DFT results

CsBrF6 (11-20) [R-3], 8.0 Å film
functional: PET-MAD-S 1.6 (machine-learned potential)
surface energy γ: 0.10 J m-2

GaAlN2 [R3m], (11-20) surface, 9.5 Å film
functional: LDA
ionization energy: 5.94 eV